Within r2SCAN+rVV10, NbAgSiS$_{4}$ (space group P$\bar{1}$, triclinic) is found to have a heat of formation of -0.8 eV atom⁻¹.
Ti$_{2}$HfO$_{5}$ (space group P6$_{3}$/mmc, hexagonal) was studied in r2SCAN+U, where its crystallographic density D$_{x}$ equals 5.97 g/cc and its energy relative to competing phases equals 237 meV/atom.
Within r2SCAN+rVV10, Y$_{2}$RuO$_{7}$ (space group P$\bar{1}$, triclinic) is found to have a heat of formation of -2.4 eV atom⁻¹.
NbLaO$_{3}$ (space group Pnma, orthorhombic) was studied in r2SCAN meta-GGA, where its crystallographic density D$_{x}$ equals 6.89 g/cc, its energy relative to competing phases equals 171 meV/atom and its atomisation energy per atom equals 6.84 eV atom⁻¹.
Within r2SCAN+U, V$_{3}$O$_{4}$F (space group Cc, monoclinic) is found to have a net magnetic moment μ of 0.0 μ_B/atom.
wurtzite CdTe was studied in r2SCAN+rVV10, where its heat of formation equals -0.5 eV atom⁻¹. As measured, CdTe (F-43m) has a formation enthalpy of -102 kJ/mol (298 K).
LuPd2 (space group P6422) was studied in r2SCAN meta-GGA, where its net magnetic moment μ equals 0.0 μ_B/atom.
Within r2SCAN+U, CrFeSr$_{2}$O$_{5}$ (space group P$\bar{6}$m2, hexagonal) is found to have a maximum atomic magnetic moment μ$_{max}$ of 3.59 μB, a magnetic polarization J of 0.00 T and an energy change from FM to the most stable non-FM ordering of -170.3 meV per magnetic atom.
Y2AgIn2 (space group P63/mmc) was studied in r2SCAN meta-GGA, where its net magnetic moment μ equals 0.0 μ_B/atom.
Tc$_{2}$SnO$_{6}$ (space group P4$_{2}$/mnm, tetragonal) was studied in HSE06 hybrid DFT, where its calculated E$_{g}$^dir equals 2.57 eV, its crystallographic density D$_{x}$ equals 6.68 g/cc and its energy relative to competing phases equals 17 meV/atom.
Within vdW-DF3-opt2, BiAcOS$_{2}$ (space group P4/nmm, tetragonal) is found to have a crystallographic density D$_{x}$ of 7.20 g/cc and an energy relative to competing phases of -4 meV/atom.
MgSi$_{2}$Se$_{5}$ (space group Pmma, orthorhombic) was studied in r2SCAN+rVV10, where its calculated E$_{g}$^dir equals 1.39 eV.
CuGe$_{3}$ (space group P$\bar{3}$m1, trigonal) was studied in r2SCAN meta-GGA, where its volume equals 20 Å^3/atom.
Within r2SCAN+U+rVV10, SnNi$_{3}$O$_{5}$ (space group C2/c, monoclinic) is found to have a calculated E$_{g}$^dir of 2.25 eV.
Within the RPA on a reaction (on r2SCAN's orbitals), Cd$_{2}$SeI$_{2}$ (space group P$\bar{3}$m1, trigonal) (reaction: release_I) is found to have a RPA reaction energy for release of solid iodine of 0.94 eV per I atom.
PdNbS$_{3}$ (space group Pm, monoclinic) was studied in r2SCAN+rVV10 (remark: the magnetic order is undecided), where its net magnetic moment μ equals 0.0 μ_B/atom.